Calculated properties

Compound	Symmetry	Case	Method	Remark	Result
gas-phase EI fragmentation CrCl3 + e⁻ → [CrCl2]⁺ + Cl + 2e⁻	-	-	CCSD(T)//ωB97X-D3(BJ)	not checked against measurements; some of this molecule's thresholds have a large triples correction	thermodynamic threshold (T = 0 K) 12.58 eV
am-Ga2O3	-	O atom (bonded to 3 Ga; 3.57 Å from the defect) at interstitial H (charge -1; as H on metal; nearest metals Ga at 1.5 Å, Ga at 1.9 Å, Ga at 2.9 Å, Ga at 3.2 Å and Ga at 3.3 Å)	HSE06 on r2SCAN geometries	such values missed their lab check; a learned potential made the glass; usually not the lowest form at this charge	¹⁷O C_Q 5.10 MHz
amorphous SiO2 with 4.1 F per nm²	-	ligand transfer F* + Hacac → acac* + HF, which hands acac to a top Si atom (originally bonded to 3 O and 1 F), 1.45 nm² cell	HSE06-D3(BJ)//r2SCAN+rVV10	r2SCAN+rVV10 missed its lab check on barriers; a higher saddle may lie on the way; one patch of a glass that a learned potential made	E_a from the adsorbed state 1.17 eV; E_TS relative to the separated reactants 0.49 eV; activation energy of the reverse reaction, measured from the adsorbed products 0.23 eV; effective barrier including desorption, defined as the largest rise from any state to a later state 1.17 eV
amorphous InGaZnO4 of low density (5.53 g/cm³)	-	O atom (bonded to 1 In, 1 Ga and 1 Zn; 3.84 Å from the defect) at interstitial H (charge -1; as a hydroxyl; nearest metals Zn at 2.4 Å, Zn at 2.4 Å, Ga at 2.5 Å, In at 2.9 Å and Ga at 2.9 Å)	HSE06 on r2SCAN geometries	such values missed their lab check; a learned potential made the glass; metals trap two of the electrons, and in HSE06 such forms are almost never as stable as charge +1; includes a lasting rearrangement of the glass	¹⁷O C_Q 5.55 MHz
freestanding (101)-oriented HfO2 thin film 7 cation layers thick, cut from the ferroelectric orthorhombic Pca2_1 phase	-	uncapped clean surfaces, c-axis polar	HSE06 on r2SCAN+rVV10 geometries	not checked against measurements	E(parent bulk) − E(monoclinic P21/c bulk) 72.4 meV per cation
silicon nitride (Si3N4)	No. 176	brittle cleavage parallel to the (10-11) crystallographic plane, structure type: β-Si3N4	DFT-r2SCAN	this method missed its lab check; may depend on the slab's thickness; leaves out plastic flow and lattice trapping	mode I critical stress intensity factor from the Griffith criterion, minimized over crack-front directions 1.54 MPa m^0.5; maximum Griffith mode-I fracture toughness over crack-front directions 1.60 MPa m^0.5
Nb2CS MAX phase	No. 194	cell and coordinates from the r²SCAN meta-GGA	PBEsol + Boltzmann transport with a constant relaxation time	the same calculation in r2SCAN missed its lab check on Hall coefficients for a constant mean free path; a component's sign depends on the scattering that is assumed; so anisotropic that a polycrystal's value can lie far from the mean	normal Hall coefficient at 295 K (low field along a, negative for n-type conduction) 0.372 ×10⁻¹⁰ m³/C; ordinary Hall coefficient R_0 in the low-field limit (T = 295 K, H ∥ c, negative for electrons) 1.36 ×10⁻¹⁰ m³/C; low-field ordinary Hall constant at 295 K, averaged over field directions (positive if hole-like) 0.701 ×10⁻¹⁰ m³/C
Σ77 (645)[11-2] symmetric tilt grain boundary in fcc Rh	-	-	PBEsol + Landauer transport	the same calculation in r2SCAN missed its lab check	AR 0.327 fΩ m²; electron reflection coefficient R (mean) 42.0 %; ballistic Landauer conductance per unit area 1.287 ×10¹⁵ S/m²
H atom elimination from BH(CO) upon gas-phase electron capture to leave the B(CO)⁻ anion	-	-	B2GP-PLYP-D3(BJ)//ωB97X-D3(BJ)	not checked against measurements	thermodynamic threshold (T = 0 K) 2.69 eV
amorphous 1:3:6 indium-gallium-zinc oxide	-	Ga atom (with a share of the trapped electrons; neighbours O at 1.82, 1.88 and 1.93 Å; nearest metal Ga at 2.35 Å; 4.18 Å from the defect) at interstitial H (charge -1; as a hydroxyl; nearest metals Zn at 2.3 Å, Zn at 2.4 Å, Ga at 2.4 Å, Zn at 2.7 Å and Zn at 2.9 Å)	DFT-r2SCAN	such values missed their lab check; a learned potential made the glass; metals trap two of the electrons, and in HSE06 such forms are almost never as stable as charge +1	⁷¹Ga QCC (C_Q) -22.0 MHz; asymmetry η_Q of the quadrupole coupling tensor 0.86
wurtzite AlN with Sc on 16.7% of the cation sites	-	(0001) film at +3% biaxial strain, one quasi-random Al40Sc8N48 cell, uniform polarization reversal through the layered hexagonal structure	HSE06 on r2SCAN+rVV10 geometries	not checked against measurements	energy barrier for polarization reversal 134.3 meV per formula unit
cobalt (Co)	No. 194	randomly distributed H interstitials, defect-to-lattice-site ratio 3.1:100, initial spin moments aligned parallel	LDA on PBEsol geometries	-	density of states at the Fermi level 0.84 states/(eV atom)
[MoOF3(OH)(H2O)](aq)	-	distorted octahedral structure, 2S + 1 = 1	B3LYP-D4/C-PCM with no outer waters	-	O–H bond length for the most positively charged H 0.976 Å; zero-point vibrational energy 124.8 kJ mol⁻¹; coordination number of molybdenum 6
amorphous 2:1:3 indium-gallium-zinc oxide	-	In atom (bonded to 5 O; 3.08 Å from the defect) (the lower in shift of 2 such) at an O vacancy holding one H (charge -1; as H on metal; the missing O was bonded to 1 In, 2 Ga and 1 Zn; nearest metals Ga at 1.3 Å, In at 1.7 Å, Zn at 2.7 Å, Ga at 3.1 Å and Zn at 3.3 Å)	DFT-r2SCAN	not checked against measurements; a learned potential made the glass; metals trap two of the electrons, and in HSE06 such forms are almost never as stable as charge +1; without the cell's charged background, about 0.2 eV higher per unit of positive charge; with the core hole its sign may differ	initial-state ΔBE(In 1s) vs. the In mean in the defect-free film -0.04 eV; initial-state indium 1s core-electron binding energy minus that of the same atom without the defect -0.20 eV
GaHf2Sb3	No. 115	cell and coordinates from the r²SCAN meta-GGA	DFT-PBEsol	-	Sharvin conductance per unit area through the (001) plane 0.183 ×10¹⁵ S/m²; Sharvin conductance per unit area through the (100) plane 0.466 ×10¹⁵ S/m²; Sharvin conductance per unit area through the (110) plane 0.410 ×10¹⁵ S/m²; Sharvin conductance per unit area through the (101) plane 0.430 ×10¹⁵ S/m²; Sharvin conductance per unit area through the (111) plane 0.398 ×10¹⁵ S/m²
isolated system of one neutral argon atom and one neutral gold atom	-	most stable electronic state found	scalar-relativistic r2SCAN	-	highest occupied molecular orbital (HOMO) energy at r = 1.3 Å -3.75 eV; highest occupied molecular orbital (HOMO) energy at r = 1.4 Å -3.84 eV; highest occupied molecular orbital (HOMO) energy at r = 1.5 Å -3.96 eV; highest occupied molecular orbital (HOMO) energy at r = 1.6 Å -4.11 eV; highest occupied molecular orbital (HOMO) energy at r = 1.8 Å -4.49 eV; highest occupied molecular orbital (HOMO) energy at r = 2 Å -4.89 eV
an isolated pair of neutral Co and Re atoms	-	lowest electronic state found, relative to the separate atoms	scalar-relativistic MP2	not checked against measurements; lacks spin-orbit coupling, which matters here; less sure, as one determinant describes the pair poorly	interaction potential at an internuclear distance of 2 Å 1.006 eV
alpha-alumina	-	point defect C_O, charge +1, spin 1/2, about C1 symmetry, nucleus: Al with 5 O at 1.85 to 2.00 Å and 1 C at 2.06 Å, 2.06 Å from the atom with the most spin	DD-PBE0 on HSE06 geometries	this charge is never the stable one; the isotropic part lacks core polarization	²⁷Al isotropic hyperfine coupling constant 48.2 MHz; ²⁷Al anisotropic hyperfine constant b (A∥ = a + 2b) 7.63 MHz
Si2N2O in non-crystalline form	-	reaction Si-O + NH3 → Si-NH2 + H-O of one molecule with one Si-O bond, site selected for a low-energy activated complex, Si–O distance 1.63 Å, first shell of 3 O and 1 N for the attacked Si and 2 Si for the leaving O, Si–O–Si = 120°	r2SCAN+rVV10	this method missed its lab check on reaction energies; a learned potential made the glass; the attacked bond doesn't fully break	reaction Gibbs energy at 25 °C and 1 bar partial pressure of each gas 0.22 eV; reaction Gibbs energy at 400 °C and 1 bar partial pressure of each gas 0.86 eV; reaction Gibbs energy at 900 °C and 1 bar partial pressure of each gas 1.65 eV
β-Ga2O3:Zr (C2/m) with [Zr] = 3.2×10²¹ cm⁻³ (8.33% of the Ga sites)	-	ordered neutral dopants, site CN = 6 (O neighbors), undoped-host lattice (r2SCAN), w/o SOC	TASK on r2SCAN geometries	not checked against measurements; one dopant per cell can't show mixed charge states; dopant states pin the Fermi level, so the carrier count is an estimate	number of free electrons per dopant atom 0.81
Sc-doped wurtzite GaN with Sc on 20.8% of cation sites	-	zero stress, one Ga38Sc10N48 special quasirandom structure (SQS), single-domain	DFT-HSE06	not checked against measurements	elastic stiffness constant C11 315 GPa; elastic stiffness constant C12 137 GPa; elastic stiffness constant C13 115 GPa; elastic stiffness constant C33 296 GPa; elastic stiffness constant C44 86 GPa
vacant V site on the Si–V-terminated (0001) surface of VSi2 in the C40 structure	-	bulk-terminated surface	DFT-PBEsol	the same calculation in r2SCAN missed its lab check on pure metals' adatoms; a lower path may exist; uses lower magnetic states in which it wasn't relaxed; this ideal face wouldn't be stable in equilibrium; the path runs obliquely to this direction	slow-axis migration energy (slower of two orthogonal surface axes) 2.62 eV; activation barrier for surface hopping along the faster of two axes at right angles 2.62 eV
isolated system of one neutral nitrogen atom and one neutral indium atom	-	lowest unrestricted SCF solution located	scalar-relativistic CCSD(T)	unlike r2SCAN's	number of spin-up minus spin-down electrons with the atoms 1.6 Å apart 0.00
aqueous oxidation of the Si-H bond of Si(OSiH3)(SiH3)(OH)-H (a cluster model of silicon with oxygen) by H2O2	-	1 M etchant, 3 extra explicit solvent waters, competing path to the lowest found, oxidation in multiple steps	PBE0-D3(BJ)/SMD//B3LYP-D4	this method missed its lab check	ΔG‡ at 25 °C (maximum rise in G from the reactants or any prior minimum) 105.3 kJ mol⁻¹